DFT results

We ran DFT-HSE06 on O_C + H near the 4H-SiC/SiO$_{2}$ interface (polar faces) (4.2 Å into the 4H-SiC from interface 1, the Si face, (0001), of 4H-SiC against SiO2) (remark: one site in one model; shallow levels aren't counted) and found that its lowest-formation-energy charge state with the Fermi level at the valence band edge of 4H-SiC is 3 e and its equilibrium defect charge with E$_{F}$ aligned to the bottom of the conduction band of 4H-SiC is -1 e.